Simulation summary

amorphous Ga-Zn-O with Ga:Zn = 1:1, O atom (neighbours Ga at 1.82 Å (which has 4 O), Ga at 1.93 Å (5 O), Zn at 2.01 Å (4 O); 1.91 Å from the defect) at an O vacancy (charge +2; the missing O was bonded to 2 Ga and 1 Zn; nearest metals Zn at 2.1 Å, Ga at 2.1 Å, Ga at 2.5 Å, Ga at 3.1 Å and Ga at 3.7 Å) by r2SCAN with a full core hole (remark: such values missed their lab check; a learned potential made the glass; includes a lasting rearrangement of the glass) => shift of the onset of the O K-edge absorption (relative to the same atom without the defect) -0.11 eV, shift of the centroid of the O K-edge absorption (relative to the same atom without the defect) 0.04 eV
amorphous InGaZnO4, O atom (of a hydroxyl; neighbours In at 2.05 Å (which has 6 O), In at 2.12 Å (6 O); H at 0.978 Å; 0.98 Å from the defect) at interstitial H (charge +1; as a hydroxyl; nearest metals Ga at 2.3 Å, In at 2.5 Å, Zn at 2.5 Å, In at 2.8 Å and In at 3.4 Å) by r2SCAN with half a core hole (remark: such values missed their lab check; a learned potential made the glass; includes a lasting rearrangement of the glass) => shift of the onset of the O K-edge absorption (relative to the same atom without the defect) 1.56 eV, shift of the centroid of the O K-edge absorption (relative to the same atom without the defect) 1.43 eV
amorphous In-Zn-O with In:Zn = 2:1, hydroxyl's O at interstitial H (charge +1) by r2SCAN with half a core hole (remark: such values missed their lab check; a learned potential made the glass; some sites aren't minima in HSE06; some sites include a lasting rearrangement of the glass) => shift of the onset of the O K-edge absorption (relative to the same atom without the defect, mean over 32 sites) 2.04 eV, shift of the onset of the O K-edge absorption (relative to the same atom without the defect, lowest of 32 sites) 1.21 eV, shift of the onset of the O K-edge absorption (relative to the same atom without the defect, highest of 32 sites) 2.59 eV, scatter (1σ) of the shift of the onset of the O K-edge absorption (over 32 sites) 0.29 eV, shift of the onset of the O K-edge absorption (relative to the same atom without the defect, mean over the 5 sites where it's bonded to 2 In) 1.80 eV, shift of the onset of the O K-edge absorption (relative to the same atom without the defect, mean over the 10 sites where it's bonded to 2 In and 1 Zn) 2.07 eV
amorphous Ga-Zn-O with Ga:Zn = 1:5, O atom (neighbours Zn at 1.93 Å (which has 4 O), Zn at 1.95 Å (3 O), Ga at 1.96 Å (4 O), Zn at 1.97 Å (4 O); 2.86 Å from the defect) at an O vacancy (charge +2; the missing O was bonded to 4 Zn; nearest metals Zn at 2.4 Å, Zn at 2.5 Å, Zn at 2.5 Å, Zn at 2.7 Å and Zn at 3.6 Å) by LAK with a full core hole on r2SCAN geometries (remark: such values missed their lab check; a learned potential made the glass) => shift of the onset of the O K-edge absorption (relative to the same atom without the defect) -0.31 eV, shift of the centroid of the O K-edge absorption (relative to the same atom without the defect) 0.01 eV